Computed values

Crystal	System	Method	Result
GaCl3 (gallium chloride)	two-dimensional crystal	r2SCAN meta-GGA	average in-plane Young's modulus Y2D 35.20 N/m
TiCrCl6	sheet	GGA-PBEsol	average in-plane Young's modulus Y2D 22.83 N/m; largest single-site spin moment (m_max) 2.844 μ_B
InCl3 (indium chloride)	two-dimensional crystal	DFT-LDA	average in-plane Young's modulus Y2D 18.10 N/m